Simulation summary

At the ωB97M-V//ωB97X-D3(BJ) level, the reactant complex of the gas-phase ligand exchange MoCp2Cl2 + AlH3 → MoHCpCl2 + AlH2Cp (singlet) (remark: not checked against measurements) shows an enthalpy at 298 K relative to the separated reactants of -111.7 kJ/mol.
At the r2SCAN-D4//ωB97X-D3(BJ) level, the pre-reactive complex for the protonolysis reaction Ga(C₂H₅)₂(NH₂) + NH₃ → Ga(C₂H₅)(NH₂)₂ + C₂H₆ in the gas phase (singlet) (remark: not checked against measurements) shows an enthalpy at 298 K relative to the separated reactants of -59.5 kJ/mol.
According to PW6B95-D3(BJ)//ωB97X-D3(BJ), the reactant complex of the gas-phase abstraction Ir(MeCp)(chd) + F → Ir(cyclo[C(CH2)CHCHCHCH])(chd) + HF (doublet; chd: 1,3-cyclohexadiene) (remark: not checked against measurements) has an enthalpy at 298 K relative to the separated reactants of -190.6 kJ/mol.
At the r2SCAN-D4//ωB97X-D3(BJ) level, the reactant complex of the gas-phase ligand exchange W((CH3)3CN)2(N(CH3)2)2 + SiH2Cl2 → W((CH3)3CN)2(N(CH3)2)Cl + SiH2ClN(CH3)2 (singlet) (remark: not checked against measurements) shows an enthalpy at 298 K relative to the separated reactants of -17.1 kJ/mol.